Relaxed structures from a DFT study of interstitial O near the interface of SiO2 on Si(001)

They can include metastable forms and reference structures, such as a clean host or a free molecule. Learned potentials proposed many of the starting structures, and made any amorphous part.

A periodic cell (H12O173Si332), relaxed in HSE06:
517
Lattice="12.1738 12.1738 0 -12.1738 12.1738 0 -0.3008 0.1299 29.8115" pbc="T T T"
O 0.971 8.332 0.033
O 0.972 20.506 0.034
O 5.984 6.082 0.135
Si -2.804 11.263 0.132
Si 9.37 11.26 0.145
O 5.987 18.256 0.133
O 3.825 13.55 0.252
O -8.349 13.551 0.257
Si 2.464 8.958 0.419
Si 2.468 21.127 0.422
O -1.743 10.113 0.51
O -1.743 22.283 0.518
Si 4.493 5.563 0.65
Si -9.9 13.096 0.576
Si 2.272 13.098 0.566
Si -4.701 6.627 0.695
Si -0.445 7.686 0.653
Si -5.045 10.573 0.653
Si 7.129 10.57 0.661
Si -6.869 14.092 0.72
Si 5.303 14.089 0.721
Si 4.499 17.731 0.65
Si -4.704 18.794 0.701
Si -0.443 19.859 0.656
Si -0.263 3.911 0.767
Si -0.264 16.086 0.767
Si -2.607 3.293 0.93
Si -2.609 15.468 0.929
O -2.304 12.499 1.026
O 9.874 12.495 1.04
Si -9.844 10.98 1.707
Si 2.328 10.984 1.704
Si 3.523 7.347 1.836
Si 3.523 19.514 1.836
Si -1.26 9.44 1.945
Si -6.052 12.253 1.949
Si 1.121 2.435 1.976
Si -0.07 5.877 2.004
Si -4.964 8.597 1.953
Si 7.211 8.593 1.958
Si 6.12 12.252 1.953
Si 1.121 14.609 1.971
Si -0.07 18.05 2.007
Si -1.258 21.609 1.951
Si -3.754 4.977 2.061
Si -7.348 15.916 2.078
Si 4.828 15.912 2.08
Si -3.756 17.147 2.067
Si -2.511 13.575 2.242
Si 9.662 13.577 2.249
Si 0.521 10.419 3.184
Si -7.994 11.561 3.164
Si 4.177 11.562 3.166
Si 0.523 22.591 3.188
Si 2.925 3.147 3.328
Si 1.77 6.647 3.271
Si -6.846 8.012 3.252
Si 5.328 8.014 3.255
Si -3.13 9.098 3.349
Si 2.925 15.319 3.328
Si 1.77 18.818 3.275
Si -1.921 5.562 3.406
Si 9.045 9.096 3.354
Si -5.533 16.462 3.428
Si 6.645 16.46 3.424
Si -1.922 17.736 3.409
Si -0.587 1.784 3.47
Si -4.366 12.865 3.457
Si 7.807 12.865 3.461
Si -0.587 13.957 3.465
Si -6.184 6.179 4.649
Si 1.129 8.552 4.555
Si -7.422 9.803 4.641
Si 4.753 9.806 4.644
Si -8.628 13.398 4.57
Si 3.546 13.399 4.573
Si 1.129 20.723 4.559
Si -1.296 3.683 4.705
Si 2.364 4.923 4.731
Si 5.99 6.183 4.654
Si -3.732 10.963 4.685
Si 8.443 10.963 4.689
Si -0.049 12.111 4.738
Si -1.297 15.855 4.703
Si 2.365 17.093 4.734
Si -0.049 24.283 4.741
Si -2.521 7.349 4.775
Si -4.972 14.66 4.802
Si 7.204 14.661 4.804
Si -2.521 19.522 4.78
Si 4.197 5.535 6.046
Si -0.65 7.977 6.027
Si 2.929 9.16 5.983
Si -5.583 10.368 6.019
Si 6.593 10.371 6.025
Si -10.393 12.787 6.026
Si 1.779 12.788 6.026
Si -6.848 14.011 6.028
Si 5.329 14.013 6.03
Si 4.201 17.705 6.046
Si -0.65 20.149 6.032
Si 2.93 21.331 5.984
Si -3.109 3.077 6.088
Si 0.521 4.311 6.054
Si -4.377 6.734 6.062
Si -1.915 11.56 6.057
Si 10.26 11.559 6.062
Si -3.111 15.252 6.086
Si 0.518 16.483 6.055
Si -4.377 18.914 6.07
Si 1.138 2.458 7.37
Si -3.748 4.907 7.418
Si -0.077 6.141 7.394
Si 3.562 7.358 7.384
Si -4.979 8.554 7.407
Si 7.2 8.562 7.42
Si -1.298 9.759 7.423
Si -9.821 10.968 7.385
Si 2.354 10.97 7.385
Si -6.197 12.196 7.379
Si 5.981 12.2 7.385
Si -2.51 13.408 7.4
Si 9.666 13.407 7.405
Si 1.137 14.632 7.372
Si -7.408 15.854 7.381
Si 4.771 15.854 7.387
Si -3.752 17.081 7.418
Si -0.08 18.311 7.397
Si 3.562 19.527 7.383
Si -1.298 21.931 7.429
Si -0.683 1.863 8.746
Si 2.948 3.083 8.74
Si -1.906 5.526 8.749
Si 1.745 6.733 8.749
Si -8.009 11.575 8.749
Si 4.166 11.579 8.75
Si -4.361 12.814 8.726
Si 7.817 12.816 8.736
Si -0.687 14.037 8.744
Si 2.95 15.256 8.741
Si 1.747 18.9 8.748
Si -6.792 7.938 8.768
Si 5.38 7.944 8.772
Si -3.141 9.135 8.76
Si 0.525 10.402 8.758
Si 6.595 16.449 8.758
Si -5.588 16.451 8.752
Si -1.912 17.7 8.752
Si -3.135 21.318 8.78
Si 0.527 22.572 8.761
Si -1.279 3.699 10.104
Si 2.36 4.905 10.106
Si -2.543 7.306 10.132
Si 1.114 8.557 10.09
Si -7.402 9.764 10.113
Si 4.775 9.772 10.116
Si -3.759 10.985 10.072
Si 8.429 11 10.098
Si -12.256 12.231 10.116
Si -0.084 12.234 10.114
Si -8.625 13.422 10.088
Si 3.552 13.425 10.091
Si -4.963 14.636 10.098
Si 7.226 14.637 10.112
Si -1.289 15.87 10.105
Si 2.362 17.074 10.11
Si -6.202 18.269 10.129
Si 5.98 18.269 10.13
Si -2.547 19.477 10.144
Si 1.114 20.721 10.088
Si 2.935 9.15 11.438
Si -5.575 10.398 11.446
Si -1.939 11.603 11.416
Si -6.798 14.023 11.438
Si 5.382 14.027 11.44
Si -3.139 15.28 11.443
Si 2.935 21.309 11.437
Si -3.114 3.107 11.456
Si 0.561 4.284 11.473
Si 4.151 5.505 11.512
Si -4.365 6.678 11.502
Si -0.703 7.932 11.453
Si 6.603 10.402 11.455
Si 10.252 11.628 11.452
Si -10.439 12.839 11.48
Si 1.735 12.847 11.482
Si 0.557 16.453 11.468
Si 4.16 17.672 11.513
Si -4.38 18.852 11.508
Si -0.699 20.097 11.457
Si -0.038 6.114 12.806
Si 3.513 7.359 12.844
Si -4.993 8.555 12.769
Si 7.165 8.553 12.781
Si -1.35 9.773 12.758
Si -9.861 10.957 12.756
Si 2.32 10.973 12.764
Si -6.2 12.22 12.812
Si 5.993 12.232 12.816
Si -2.557 13.437 12.751
Si 9.676 13.477 12.81
Si -7.394 15.818 12.831
Si 4.793 15.818 12.842
Si -0.037 18.273 12.811
Si 3.517 19.519 12.848
Si -1.351 21.938 12.757
Si 1.175 2.489 12.888
Si -3.732 4.863 12.908
Si 1.164 14.666 12.893
Si -3.758 17.029 12.909
Si -6.806 7.986 14.14
Si -3.195 9.207 14.102
Si 8.977 9.193 14.098
Si 0.488 10.339 14.087
Si -8.054 11.549 14.111
Si 4.137 11.568 14.113
Si -4.38 12.924 14.146
Si 7.825 12.932 14.145
Si -0.753 14.025 14.114
Si 0.485 22.494 14.082
Si -0.687 1.905 14.206
Si -1.822 5.515 14.174
Si 5.342 8 14.159
Si -1.843 17.687 14.164
Si 1.727 6.719 14.252
Si -9.138 15.195 14.282
Si 3.042 15.2 14.29
Si -5.639 16.407 14.268
Si 6.574 16.397 14.266
Si 1.732 18.869 14.259
Si -2.439 7.418 15.41
Si -3.815 11.075 15.419
Si 8.366 11.067 15.399
Si -0.123 12.171 15.401
Si -2.483 19.569 15.418
Si -0.119 24.322 15.409
Si -6.152 6.186 15.454
Si 5.944 6.183 15.474
Si -7.414 9.782 15.525
Si 4.748 9.81 15.545
Si -1.47 15.773 15.512
Si -1.251 3.719 15.627
Si 2.495 4.91 15.594
Si 1.056 8.577 15.568
Si -8.62 13.263 15.604
Si 3.604 13.288 15.608
Si 2.585 17.1 15.612
Si 1.038 20.718 15.555
Si -5.131 14.549 15.73
Si 7.153 14.571 15.741
Si -4.205 6.61 16.628
O -0.265 15.779 16.634
Si -4.265 18.77 16.638
Si -5.746 10.922 16.75
Si 6.449 10.927 16.737
Si -1.905 11.441 16.712
Si 10.261 11.429 16.703
Si -9.349 9.351 16.807
Si 2.808 9.434 16.846
Si -10.42 12.267 16.793
Si 1.761 12.362 16.776
Si -3.284 3.57 16.877
Si 0.682 4.327 16.92
Si -0.924 8.471 16.872
Si -3.428 15.712 16.854
Si -0.949 20.626 16.863
Si 4.281 5.617 17.013
Si -6.694 13.186 16.982
Si 5.553 13.202 16.983
Si 4.389 17.778 16.996
O -3.868 5.083 17.108
O -3.962 17.24 17.123
O -1.45 9.961 17.241
Si 1.023 16.562 17.205
O -1.46 22.122 17.228
O -9.858 10.818 17.306
O 2.282 10.905 17.343
O 0.403 5.777 17.604
H 4.858 16.545 17.695
H -7.405 16.577 17.731
O 0.572 18.032 17.7
O -4.332 7.641 17.884
H -2.153 12.32 17.883
H 10.012 12.308 17.875
O -4.338 19.804 17.896
O -5.294 10.166 18.147
O 6.912 10.17 18.13
O 1.255 13.169 18.093
O 3.088 20.595 18.141
O 1.056 3.344 18.168
O 3.072 8.494 18.179
O -10.911 12.939 18.19
O -2.957 3.115 18.416
O -0.849 7.835 18.373
O -2.993 15.272 18.371
O -0.871 20.001 18.366
O 1.531 15.755 18.515
Si 4.168 19.485 18.645
Si 4.141 7.356 18.652
Si -0.466 6.348 18.837
Si -5.136 8.691 18.798
Si 7.038 8.7 18.794
Si -0.448 18.531 18.845
O 5.541 8.117 18.947
O -1.745 17.583 18.888
Si 1.592 2.092 19.03
O -1.785 5.45 18.999
O -6.624 8.093 18.973
Si 4.743 13.381 19.248
Si -7.578 13.489 19.203
Si 1.724 14.287 19.153
O -8.972 14.357 19.227
O 3.304 14.123 19.42
Si -2.478 16.296 19.526
Si -2.502 4.137 19.596
O -7.88 12.007 19.822
O 4.549 11.875 19.862
O 3.751 6.751 20.133
O 3.732 18.89 20.116
O 0.418 6.359 20.167
O -4.32 8.832 20.179
O 7.844 8.845 20.183
O 5.769 14.215 20.177
O -6.536 14.26 20.173
O 0.338 18.539 20.227
O 0.802 1.986 20.438
O -3.758 4.646 20.445
O -1.384 15.524 20.391
O -3.7 16.828 20.421
O -1.426 3.368 20.482
H 2.228 11.055 20.523
O 0.82 14.096 20.482
H -10.064 11.013 20.648
O -6.061 17.895 20.756
O 6.093 17.923 20.803
H 2.425 7.98 21.12
O 8.719 11.162 21.122
Si 3.556 11.345 21.059
Si -8.724 11.391 21.088
O -4.163 13.61 21.079
H 2.396 20.133 21.088
Si -0.616 2.183 21.183
O -3.435 11.127 21.15
O -1.569 13.024 21.152
O 10.649 13.007 21.173
O 8.1 13.688 21.172
Si -0.623 14.348 21.163
Si 4.751 6.347 21.368
Si 4.71 18.53 21.38
Si -4.892 4.937 21.53
Si -4.051 9.685 21.526
Si 8.116 9.717 21.517
Si -5.609 14.184 21.495
Si 6.622 14.2 21.546
Si -4.862 17.093 21.486
Si 0.538 6.969 21.652
O 1.706 8.072 21.749
O 4.165 10.01 21.732
O -7.975 10.102 21.712
Si -3.048 12.598 21.664
Si 9.167 12.596 21.69
Si 0.517 19.16 21.694
O 1.703 20.249 21.743
O -0.854 7.669 22.049
O -5.416 15.684 22.059
O 6.723 15.709 22.109
O -0.858 19.875 22.104
O -7.139 7.695 22.209
O 5.12 7.659 22.224
O -8.812 12.531 22.236
O 3.448 12.493 22.197
O 4.045 5.218 22.276
O -5.46 9.801 22.292
O 6.708 9.835 22.286
O 4.015 17.396 22.291
O -3.001 8.998 22.519
O -3 21.228 22.52
O 0.785 5.704 22.626
Si 5.254 9.221 22.609
Si -6.942 9.25 22.598
O -6.3 13.264 22.644
O -0.373 2.66 22.707
O 5.922 13.274 22.684
O -0.416 14.854 22.683
O 0.785 17.894 22.658
O -4.39 17.99 22.75
O -4.381 5.83 22.779
O -2.196 4.559 23.213
Si -1.788 8.23 23.223
Si -7.82 13.319 23.228
Si 4.384 13.309 23.22
O 3.914 14.847 23.163
O -8.26 14.864 23.184
O -2.19 16.776 23.213
O 9.085 12.635 23.305
O -3.132 12.702 23.278
Si -1.815 20.441 23.252
Si 3.898 4.244 23.559
Si 3.887 16.399 23.558
Si -1.15 3.505 23.845
Si -1.167 15.698 23.837
Si -3.204 5.638 23.872
Si -3.228 17.831 23.863
O -2.417 7.022 24.105
O -2.478 19.235 24.11
O 2.478 4.534 24.25
Si 1.091 5.322 24.155
O -0.906 9.153 24.223
O -7.165 9.419 24.2
O 5.03 9.405 24.207
Si 1.092 17.484 24.177
O 2.467 16.671 24.258
O -0.929 21.348 24.262
O -0.859 12.434 24.474
O 11.342 12.406 24.499
Si -2.313 13.119 24.597
Si 9.889 13.09 24.619
O -2.045 2.506 24.739
O -0.064 4.325 24.715
O -7.908 12.645 24.706
O 4.26 12.638 24.696
O -2.071 14.708 24.733
O -0.071 16.49 24.721
O -7.117 16.709 24.656
O 5.046 16.694 24.654
O 1.155 6.672 25.021
O -10.447 11.985 25.003
O 1.709 12.01 24.968
O 1.171 18.827 25.052
O 4.807 7.058 25.179
O 4.814 19.227 25.151
O -3.765 5.105 25.281
O -3.79 17.29 25.269
Si -6.728 8.504 25.467
Si 5.45 8.504 25.488
O -5.105 8.501 25.631
Si -11.92 12.145 25.647
Si 0.235 12.163 25.615
O 7.073 8.495 25.659
Si -0.988 9.376 25.833
Si -9.057 12.282 25.79
Si 3.097 12.286 25.767
Si 4.95 17.781 25.849
Si 4.949 5.608 25.862
O -3.088 12.636 25.907
O 9.103 12.625 25.927
Si -0.989 21.55 25.874
O -2.574 9.417 26.12
O -2.571 21.589 26.174
O -0.235 10.749 26.287
O -0.224 22.915 26.335
Si 1.136 7.374 26.47
O 2.275 8.519 26.512
Si 1.143 19.546 26.492
O 2.273 20.702 26.52
O 0.343 1.303 26.604
O -0.29 8.136 26.624
Si -4.09 9.272 26.639
O 0.331 13.481 26.591
O -0.288 20.299 26.642
Si 8.08 9.271 26.67
O 3.307 11.009 26.73
O 2.922 13.57 26.747
O 6.284 17.897 26.737
Si -4.415 5.074 26.752
O 3.685 5.206 26.761
O -4.693 10.765 26.823
O 7.477 10.765 26.838
O -8.831 11.009 26.754
O -9.241 13.567 26.765
Si -4.417 17.252 26.75
O 3.685 17.395 26.756
O -5.895 17.895 26.756
O -7.349 8.972 26.891
O 4.821 8.995 26.899
Si -3.873 12.108 27.194
Si 8.303 12.104 27.207
O -4.692 15.734 27.209
O 7.475 15.733 27.214
Si -8.838 9.482 27.273
Si 3.322 9.489 27.266
Si -10.594 14.096 27.49
Si 1.572 14.099 27.476
O 1.76 3.543 27.646
O 1.403 6.2 27.574
O 1.761 15.72 27.635
O 1.414 18.381 27.602
Si 2.49 5 27.815
O -3.45 5.893 27.767
O -4.878 13.222 27.768
O 7.296 13.221 27.77
Si 2.498 17.173 27.817
O -3.447 18.074 27.76
O -4.001 8.485 28.044
O -4.017 20.659 28.077
O -2.841 11.736 28.379
O 9.332 11.735 28.395
Si -4.875 14.696 28.424
Si 7.298 14.694 28.428
Si -3.434 7.162 28.805
Si -3.436 19.33 28.815
O -9.153 9.387 28.861
O 3.006 9.399 28.853
O -10.882 13.385 28.917
O 1.29 13.39 28.905
H -0.168 4.272 29.168
H -6.135 10.489 29.224
H 6.041 10.488 29.23
H -0.17 16.451 29.168
O 3.176 5.178 29.273
O -1.908 7.429 29.344
O -6.27 14.769 29.26
O 5.905 14.767 29.265
O 3.191 17.333 29.273
O -1.908 19.599 29.349
O -3.613 14.99 29.38
O 8.563 14.986 29.381
